{"formula": "O_i in amorphous InGaZnO₄ generated with a cooling rate of 270 K/ps", "case": "charge 0, as a peroxide ion, with O bonded to Ga at 2.10 Å, In at 2.19 Å, Ga at 2.28 Å, and O bonded to In at 2.22 Å, In at 2.24 Å", "xc": "r2SCAN meta-GGA", "remark": "a learned potential made the glass", "bond length d(O-O) [Å]": 1.515, "highest harmonic LVM wavenumber of the defect in a rigid host [cm^-1]": 831, "Bader charge averaged over those O atoms [e]": -0.73}